Calculated properties

At the SOGGA11 level, the Fe-Ni-Al-Ga compound Fe2Ni12AlGa (I4/mmm) (remark: doubtful: it includes the strain energy of another functional's geometry) shows an energy of mixing from FeNi6Ga and FeNi6Al in the P4/mmm structure of 0.842 meV/atom. At the r2SCAN meta-GGA level, a neutral sulfur self-interstitial in HfZrCS (R3m) (supercell of 28 atoms) shows a density of states within about 0.4 eV of the Fermi level of 0.197 states/eV per atom. According to HSE06 hybrid DFT, hafnium substituting for tantalum in Ta-Rh-Al compound TaRhAl2 (P4/mmm) (1 of 8 replaced) has a density of states within about 0.4 eV of the Fermi level of 0.237 states/eV per atom. At the r2SCAN meta-GGA level, the (110) surface of CaLa4Zn5 (P4/mmm) (7.8 Å film) shows a mean distance to the nearest neighbour of 3.135 Å, a distance between the film's outermost nuclei of 5.216 Å and a shortest distance between two atoms of 3.059 Å. At the r2SCAN meta-GGA level, niobium substituting for titanium (site 3 of 7) in Ti-Cu-Al compound Ti7Cu3Al4 (P4mm) (14.3% Nb substitution) shows a density of states within about 0.4 eV of the Fermi level of 0.842 states/eV per atom. At the r2SCAN meta-GGA level, a (100) film of Mn2Pt5Zn (about 8 Å thick ({110} on the underlying cubic axes), with Cr for the outermost Mn) shows a magnetic moment of 1.08 μB per atom. According to r2SCAN meta-GGA, Ti4Pt4Ge3Si (R3m) has a lattice constant a of 4.190 Å and a lattice constant c of 41.09 Å. According to r2SCAN meta-GGA, tellurium substituting for calcium in cubic pyrochlore Ca2Nb2O7 (1 of 8 replaced) has a net spin moment of the cell of 2 μB. At the DFT (PBEsol) level, a (001) surface slab of Ba-Mg-Au compound BaMg2Au (roughly 13 angstroms thick, using the ordered phase's crystallographic axes, outermost magnesium atoms replaced by lithium) shows a computed band gap of 0.00 eV. At the r2SCAN+SOC level, the (001) surface of Au2Ag3Zn6 (C2/m) (10.0 Å film) shows a work function of 4.55 eV. According to r2SCAN meta-GGA, a neutral magnesium-on-lanthanum antisite defect (site 5 of 5) in Mg-La-Bi compound MgLa14Bi (P4/mmm) (supercell of 32 atoms) (remark: doubtful: the cells may differ in a second way, such as a distortion that only some of them made, so their differences needn't come from the stated change) has a density of states within about 0.4 eV of the Fermi level of 1.290 states/eV per atom. At the r2SCAN+SOC level, the (11-20) surface of hafnium titanium phosphide Hf3TiP4 (P3m1) (7.2 Å slab) shows a work function of 4.12 eV. According to HSE03, La3BiSe2 (P-3m1) has a density of states within about 0.4 eV of the Fermi level of 0.422 states/eV per atom. According to HSE06 hybrid DFT, the Ta-Ni compound Ta3Ni (Pm-3n) (remark: doubtful: it includes the strain energy of another functional's geometry) has a formation energy of -0.04 eV per atom. According to HSE06 hybrid DFT, the strontium tin hafnium oxide SrSnHf2O6 (R3) has a lattice constant a of 5.515 Å and a lattice constant c of 18.24 Å. At the SCAN+rVV10 level, the CoPS (110) surface (Pmn21) (13.3 Å slab) shows an electron affinity of 4.96 eV. At the r2SCAN meta-GGA level, the (010) surface of Ba-Ag-In-Sn compound BaAg2InSn (Imm2) (9.6 Å slab) shows a mean distance to the nearest neighbour of 2.925 Å, a distance between the film's outermost nuclei of 7.703 Å and a shortest distance between two atoms of 2.742 Å. At the r2SCAN meta-GGA level, the (110) surface of Mo-Ni-Cu compound MoNi2Cu (P4/mmm) (7.3 Å slab) shows a surface energy of 2.51 J/m². At the DFT (PBEsol) level, the hafnium vanadium gallium nitride HfV3Ga2N2 (P3m1) shows a density of states within about 0.4 eV of the Fermi level of 0.672 states/eV per atom. According to PET-OMAD-S (machine-learned potential), the (100) surface of RbZnInAs2 (C2/m) (20.2 Å film) has a surface energy of 0.40 J/m². According to DFT (PBEsol), phosphorus substituting for sulfur (site 2 of 2) in cesium scandium sulfide CsScS2 (R3m) (1 of 14 replaced) has a net spin moment of the cell of 0.997 μB and a largest spin moment on one atom of 0.376 μB. According to HISS, molybdenum substituting for iron in α-BiFeO3 (1 of 6 replaced) (remark: doubtful) has a computed widest gap near the Fermi level of 2.336 eV. According to DFT (PBEsol), the Co-Au compound CoAu5 (P4/mmm) has a formation energy of 0.10 eV per atom. According to r2SCAN meta-GGA, a neutral nitrogen-on-carbon antisite defect in Ti2Nb2CN3 (P4/mmm) (supercell of 32 atoms) has a mean outward shift of the defect site's first shell of neighbours of 0.029 Å and a largest shift of a host atom of 0.059 Å. According to r2SCAN meta-GGA, a neutral vanadium-on-aluminum antisite defect in V-Cu-Al compound VCuAl (I4mm) (supercell of 27 atoms) has a mean outward shift of the defect site's first shell of neighbours of -0.011 Å and a largest shift of a host atom of 0.101 Å. At the r2SCAN meta-GGA level, the (11-20) surface of WC-type ZrSe (P-6m2) (21.2 Å film) shows an ionization energy of 3.39 eV. At the r2SCAN meta-GGA level, the Ba-In-Sn compound Ba2In6Sn (P-3m1) shows a formation energy of -0.47 eV per atom. According to r2SCAN meta-GGA, a neutral calcium vacancy defect (16-fold site) in Ca-Pt-Zn compound Ca3PtZn8 (R-3m) (supercell of 48 atoms) has a mean outward shift of the defect site's first shell of neighbours of -0.041 Å and a largest shift of a host atom of 0.331 Å. According to DFT (PBEsol), the (110) surface of zirconium tantalum silicide Zr3TaSi2 (Fmm2) (6.8 Å slab) has a density of states within about 0.2 eV of the Fermi level of 0.930 states/eV per atom. At the WC level, the (100) surface of Ba-Ag-Al compound BaAg2Al2 (P4/nmm) (6.9 Å slab) shows a work function of 2.73 eV. At the HSE06 hybrid DFT level, the (11-20) surface of Li-Yb-Pb compound LiYbPb (P-6m2) (7.3 Å slab) shows a work function of 3.64 eV. At the HISS level, lead substituting for bismuth (site 2 of 3) in Ba-Sr-Mg-Bi compound BaSrMg2Bi4 (I4mm) (1 of 20 replaced) shows a computed gap between filled and empty levels of 0.000 eV.